crystal & symmetry & case & method & remark & result & measured \\
\hline
B5P2AsSb2 & P1 & - & HSE03 & - & electron effective mass 0.28 m_e & - \\
CuNiTi$_4$ & P4/mmm & Co-for-Ni substitution (CoNi), site fraction 1/4 & HISS & - & density of states N(E) averaged over approximately E$_F$ ± 0.4 eV 0.464 states/eV per atom & - \\
PtCoFe & Imm2 & (100) surface, film 3.9 angstroms in thickness & GGA-PBEsol & - & electron work function 4.80 eV & - \\
Ni$_5$Co & P$\bar{6}$m2 & (11$\bar{2}$0) surface, film 6.1 angstroms in thickness & HSE06 hybrid DFT & doubtful: the run may have ended in a false, metastable or unconverged electronic or spin state & density of states N(E) averaged over approximately E$_F$ ± 0.2 eV 0.271 states/eV per atom; spin polarisation in the vicinity of the Fermi level -7.38 %; maximum local spin moment 2.150 μB & - \\
YAgS2 & P3m1 & neutral S-on-Ag antisite, 36-atom cell, from the pure elements & SevenNet-0 (machine-learned potential) & doubtful: a label or description may not fit the structure that was computed & formation energy 0.96 eV & - \\
BaI$_4$ & P$\bar{1}$ & (100) surface, film 11.5 angstroms in thickness & revTPSS & - & calculated E$_{gap}$ 1.68 eV & - \\
Cu$_2$CaAs$_2$ & P4/nmm & (100) surface, film 8.2 angstroms in thickness & DFT-LDA & doubtful: it includes the strain energy of another functional's geometry & specific surface energy 1.02 J m-2 & - \\
IrSrO$_3$ & P6$_3$mc & - & MACE-MPA-0 (machine-learned potential) & - & volume 14.2 Å3/atom & - \\
ordered WS$_{0.5}$Te$_{1.5}$ & Pmn2$_1$ & P-for-S substitution (PS), site fraction 1/4 & rVV10 & - & substitutional energy 1.33 eV & - \\
iridium (Ir) & - & film with its surfaces parallel to the (0001) planes, about 13 Å thick, with ruthenium in place of the outermost iridium & GGA-PBEsol & - & density of states N(E) averaged over approximately E$_F$ ± 0.2 eV 1.117 states/eV per atom & - \\
indium phosphide (InP) & P4$_2$/mnm & (100) surface, film 7.2 angstroms in thickness & r2SCAN+D3(BJ)-ATM & - & ionization potential 5.44 eV & InP (F-43m): ionisation energy = 5.65 eV ((100) face, cleaned and annealed surface, UV photoemission) \\
HfTaS2Se2 & Cm & sheet, 2 layers & rVV10 & - & density of states N(E) averaged over approximately E$_F$ ± 0.2 eV 0.410 states/eV per atom & - \\
Be2H3BO5 & P1 & neutral O vacancy (site 2 of 5), 33-atom cell, from the pure elements & rVV10 & - & formation energy 7.09 eV & - \\
AgRh$_2$Sc$_3$ & P4/mmm & (110) surface, film 4.5 angstroms in thickness & HSE06 hybrid DFT & - & calculated E$_{gap}$ 0.00 eV & - \\
Pt$_5$MnP & P4/mmm & neutral interstitial N (N$_{\mathrm{i}}$), 28 atoms/cell & PBEsol+DMFT & - & max. long-lived d moment (PM state) 4.107 μB; highest instantaneous on-site magnetic moment of the d electrons 4.186 μB & - \\
BaHBr2 & P2/m & neutral Ba vacancy (16-fold site), 32-atom cell & HSE06 hybrid DFT & - & calculated width of the largest electronic gap close to E$_F$ 5.370 eV; calculated gap between the highest occupied and lowest unoccupied levels 0.054 eV; maximum local spin moment 0.219 μB & - \\
MnZr$_3$Sc$_3$As$_2$ & P31m & neutral Mn on the As site (MnAs), 27 atoms/cell & GGA-PBEsol & - & avg. 1NN radial relaxation around the defect (+ outward, − inward) -0.007 Å; largest atomic shift in the host crystal 0.085 Å & - \\
Cd2ZnSeTe2 & I-4m2 & (100) surface, 8.8 Å film & r2SCAN meta-GGA & - & CBM depth below vacuum 3.80 eV & - \\
SnZrPb$_2$O$_6$ & R3 & - & HSE06 hybrid DFT & - & Debye temperature from elastic constants 390.1 K & - \\
LaSO & Cmce & - & GGA-PBEsol & doubtful & directional harmonic mean hole mass ⟨1/m$_h$*⟩⁻¹ 0.909 m_e & - \\
ScBr2I & C2/m & sheet, 2 layers & optPBE-vdW & - & calculated E$_{gap}$ 2.59 eV & - \\
PdTa & P4/nmm & Pb-for-Pd substitution (PbPd), site fraction 1/16 & r2SCAN meta-GGA & - & density of states N(E) averaged over approximately E$_F$ ± 0.4 eV 0.646 states/eV per atom & - \\
ZnKP & - & film with its surfaces parallel to the (11$\bar{2}$0) planes, about 8 Å thick, with sodium in place of the outermost potassium & DFT-LDA & - & ionization potential 4.87 eV & - \\
LaOAt & - & S substituting for O in a sheet, 1 in 8 & HSE12 & - & ionization potential 6.69 eV & - \\